Calculated properties

Crystal; Symmetry; Case; Method; Remark; Result
aqueous [Ni(HSO4)(H2O)5]⁺ ion; -; "octahedral, triplet, ligand bound by 1 sulfuryl O, protonated at sulfuryl O; ligand, in any protonation state: sulfate"; ωB97M-V/SMD//B3LYP-D4 with no outer waters; -; "intrinsic atomic orbital (IAO) charge of the Ni atom 1.41 e; intrinsic atomic orbital charge on the hydrogen sulfate ligand -0.9 e; mean IAO charge of the aqua ligands 0.10 e; partial charge on the most positive H atom from intrinsic atomic orbital analysis 0.444 e; net spin population (α − β) on Ni 1.78"
amorphous mixed oxide of indium, gallium and zinc in the atomic proportions 5:1:3; -; "Ga atom (bonded to 4 O; 2.94 Å from the defect) at an O vacancy (charge +2; the missing O was bonded to 2 In, 1 Ga and 1 Zn; nearest metals In at 2.3 Å, In at 2.3 Å, Zn at 2.5 Å, Ga at 2.9 Å and In at 3.3 Å)"; HSE06 on r²SCAN geometries; "such values missed their lab check; a learned potential made the glass; the structure isn't a minimum in HSE06; includes a lasting rearrangement of the glass; the sign means little, as η is near 1"; ⁷¹Ga QCC (C_Q) -22.9 MHz
standard-density a-SiO2 network prepared by the bond-switch technique; -; one CH4 molecule, at one cell's lowest site, centred 3.2 Å from the nearest atom of the undisturbed glass, closest contact H to O 2.65 Å, at rest; r²SCAN+rVV10; the glass is a bond-switching model; "7th highest harmonic vibrational wavenumber of the guest in the rigid glass 1310 cm⁻¹; 8th highest harmonic vibrational wavenumber of the guest in the rigid glass 1310 cm⁻¹; 9th highest harmonic vibrational wavenumber of the guest in the rigid glass 1300 cm⁻¹; 10th highest harmonic vibrational wavenumber of the guest in the rigid glass 190 cm⁻¹; 11th highest harmonic vibrational wavenumber of the guest in the rigid glass 150 cm⁻¹; 12th highest harmonic vibrational wavenumber of the guest in the rigid glass 110 cm⁻¹"
copper (Cu); Fm-3m, cubic; pair of substitutional Si and S atoms on the Cu sublattice, 108-site supercell; RPBE on rescaled r²SCAN geometries; "not checked against measurements; only an order of magnitude, with no vibrational entropy"; "common logarithm of the equilibrium pair formation constant at 100 °C (pairs over the product of unbound solutes, each normalised per host atom, at infinite dilution) 1.7; common logarithm of the equilibrium pair formation constant at 400 °C (pairs over the product of unbound solutes, each normalised per host atom, at infinite dilution) 1.4"
Si(100)-(2×1), with one H on each dimer atom; -; "reaction [C4H9O3P]H* + Ru(EtCp)2 → [C4H9O3P]Ru(EtCp)* + EtCpH (Ru(EtCp)2 = bis(ethylcyclopentadienyl)ruthenium) at a full inhibitor layer of butylphosphonic acid (bound by BuPO3H2 + H* → PC4H10O3* + H2; 5.1 per nm²), less one molecule per cell,, 1.18 nm² cell"; optB88-vdW//r²SCAN+rVV10; "not checked against measurements; a higher saddle may lie on the way"; "transition-state energy relative to the separated reactants 2.92 eV; E_TS − E_IS, with the adsorbed state as initial state (IS) 3.94 eV"
gaseous SiH(NH2); -; name: amidohydridosilicon; ωB97M-V//ωB97X-D3(BJ); "more diffuse functions might bind the anion more; the ion is at best metastable"; "Si 3p character of the added electron's orbital in the geometry-optimised anion 85 %; N 2p character of the added electron's orbital in the geometry-optimised anion 8 %; contribution from outside the free atoms' occupied shells to the extra electron's orbital in the optimised anion 7 %; RMS orbital radius of the additional electron in the relaxed negative ion 2.4 Å"
low-density a-InGaZnO4 model with ρ = 5.53 g·cm⁻³; -; "Ga atom (with a share of the trapped electrons; neighbours O at 1.87, 1.90 and 1.92 Å; nearest metal In at 2.64 Å; 1.58 Å from the defect) at an O vacancy (charge 0; the missing O was bonded to 1 In and 2 Ga; nearest metals Ga at 1.6 Å, In at 1.7 Å, Ga at 2.5 Å, Zn at 3.0 Å and Ga at 3.5 Å)"; DFT (r2SCAN); a learned potential made the glass; s-electron gain inside the atomic sphere vs. the same atom with no defect 0.09
amorphous mixed oxide of indium, gallium and zinc in the atomic proportions 4:2:3; -; "O atom (bonded to 1 In and 2 Zn; to 2 In and 2 Zn without the defect; 2.80 Å from the defect) at an O vacancy holding one H (charge -1; as H on metal; the missing O was bonded to 1 In, 1 Ga and 1 Zn; nearest metals Zn at 1.8 Å, In at 1.8 Å, In at 2.8 Å, In at 2.9 Å and Ga at 3.1 Å)"; HSE06 on r²SCAN geometries; "such values missed their lab check; a learned potential made the glass; metals trap two of the electrons, and in HSE06 such forms are almost never as stable as charge +1"; ¹⁷O C_Q -2.52 MHz
beta-Si3N4; P63/m; B on Si's site next to interstitial H, charge -1, spin 1/2, about C1 symmetry, nucleus: Si with 4 N at 1.73 to 1.76 Å, 2.63 Å from the atom with the most spin; PBEsol on HSE06 geometries; this charge is never the stable one; net unpaired spin inside the atomic Voronoi polyhedron 0.000 electrons
the first intermediate in the aqueous cleavage of the Si-O bond of SiH(OH)2-OSiH3 (a cluster model of hydrogen silsesquioxane) by H3PO4; -; "3 further explicit waters, etchant at 1 mol/L, associative path; at this point: adduct"; ωB97M-V/SMD//B3LYP-D4; -; "Si-O Wiberg bond order (bond to the leaving group) 0.69; intrinsic atomic orbital (IAO) charge on the Si center 1.63 e; q_IAO(leaving O) -1.02 e"
PF3 adsorbed on Si-terminated CoSi2(111); -; -; detailed balance with unit sticking on optB88-vdW//rev-vdW-DF2; the same calculation in rev-vdW-DF2 missed its lab check on binding energies; "log10 of the rate constant for desorption in s⁻¹ at 200 °C 5.4; log10 of the rate constant for desorption in s⁻¹ at 300 °C 7.4; log10 of the rate constant for desorption in s⁻¹ at 400 °C 8.7"
ruthenium (Ru); P6_3/mmc, hexagonal; vacancy-assisted Ti migration, on Ru's site, paired with a vacancy of Ru; DFT (r2SCAN); not checked against measurements; "activation energy for migration in three dimensions 2.28 eV; highest saddle-point energy for solute jumps, relative to the most stable solute–vacancy pair 0.70 eV; solute–vacancy binding energy (positive = attractive) 0.08 eV"